Computed values

K3NaO2 in P-3m1 was studied in HSE06, where its calculated E_gap equals 1.4 eV.